Simulation summary

Q: What does optB88-vdW on rev-vdW-DF2 geometries give for an ordered monolayer of the thiol C11H24S (R-SH → RS* + ½ H2, R = undecyl) on unmodified copper (100) (4.51 molecules/nm², 2 per cell) (remark: not checked against measurements; noisy by about 0.05 eV)?
A: The WF of the uncoated surface is 4.85 eV.